When La4RuIr(100) (Cmmm, no. 65) (slab thickness = 14.1 Å) is calculated with HSE, the E_vac − EF is 2.6 eV.
We ran HSE on CoNi4Pd (P4/mmm, no. 123) and found that its magnetic moment per atom is 1.0 μ_B/atom.
When Mn2Fe2Pd5PtNi6 (Fmmm) is calculated with GGA-PBEsol, the electronic density of states near the Fermi level (within about 0.4 eV) is 0.773 states/eV per atom, the spin polarisation in the vicinity of the Fermi level is -25.66 %, the maximum atom-resolved spin moment is 3.579 μB and the ΔH_mix relative to MnFePt3Ni3 (Pmmm) and MnFePd3Ni3 (Pmmm) is 1.209 meV/atom.
We ran GGA-PBEsol on SiGe3O8 (Cc, no. 9) and found that its E_f is -1.9 eV/atom.
We ran r²SCAN on TaRhCoZn(100) (I-4m2, no. 119) (slab thickness = 4.0 Å) and found that its E_vac − EF is 4.7 eV.
When Ca3Hf2TaN6(100) (C2/m, no. 12) (slab thickness = 20.8 Å) is calculated with r²SCAN, the mean nearest-neighbour (NN) spacing is 2.223 Å, the film thickness (nucleus to nucleus) is 18.80 Å and the minimum nearest-neighbour distance is 2.067 Å.
When Hf2PtAl2 (P4/mbm, no. 127) is calculated with optB88-vdW, the electronic density of states near the Fermi level (within about 0.4 eV) is 0.408 states/eV per atom.
Experiment gives undoped Cu2ZnGeS4 (stannite, I-42m) a band gap of 2.25 eV (300 K, direct). We ran DD-r2SCANH on Rh substituting for Cu in stannite Cu2ZnGeS4 (I-42m) (1 in 8) (remark: doubtful: a hybrid seldom loses a moment, so this one has probably kept a false state from its start) and found that its theoretical widest DOS gap near the Fermi level EF is 0.337 eV, its theoretical HOMO-LUMO energy gap ΔEHL is 0.000 eV, its total magnetization of the cell is 0.000 μB and its maximum atom-resolved spin moment is 0.000 μB.
When gold-site nickel (NiAu) in Mg4La2PdAu (Amm2, no. 38) (site fraction 1/4) is calculated with r2SCAN+rVV10, the ΔE_sub is 1.3 eV.
We ran r2SCAN+SOC on a neutral lanthanum-site vacancy (VLa) in LaPd7 (Fm-3m, no. 225) (32 atoms per supercell) (remark: doubtful) and found that its electronic density of states near the Fermi level (within about 0.4 eV) is 1.135 states/eV per atom.
We ran HSE on Fr2WOCl5(100) (I4mm, no. 107) (slab thickness = 3.6 Å) (remark: doubtful: it includes the strain energy of another functional's geometry) and found that its E_surf is 0.1 J m-2.
We ran GGA-PBEsol on Fr2NaFeCl6 (Fm-3m) and found that its magnetic moment per atom is 0.5 μ_B/atom.
We ran vdW-DF3-opt1 on ScFe2SiC (Cmcm) and found that its electronic density of states near the Fermi level (within about 0.4 eV) is 0.842 states/eV per atom.
When GdPt2Ge2(100) (P4/nmm, no. 129) (slab thickness = 6.4 Å) is calculated with GGA-PBEsol, the electronic density of states near the Fermi level (within about 0.2 eV) is 0.874 states/eV per atom and the maximum atom-resolved spin moment is 6.967 μB.
When Y3AlO (Pm-3m, no. 221) is calculated with r2SCAN+D3(BJ)-ATM, the electronic density of states near the Fermi level (within about 0.4 eV) is 0.551 states/eV per atom.
When BaPdSn3 (I4mm, no. 107) is calculated with HSE, the electronic density of states near the Fermi level (within about 0.4 eV) is 0.301 states/eV per atom.